First-principles data

| compound | case | method | result |
|---|---|---|---|
| MgZn2-type KAu2(10-10) slab | t_film = 10.0 Å | DFT-PBE | average nearest-neighbor distance 3.022 Å; film thickness measured between the outermost atomic centers 9.129 Å; shortest interatomic contact 2.774 Å |
| Cr2IBr5 | 2D sheet | DFT-PBEsol | average nearest-neighbor distance 2.503 Å; out-of-plane distance between the outermost atoms 3.034 Å; a 6.324 Å; cell length b 11.16 Å; mean separation ⟨d⟩ between iodine and its 2 closest neighbors 2.668 Å; mean separation ⟨d⟩ between bromine and its 2 closest neighbors 2.483 Å |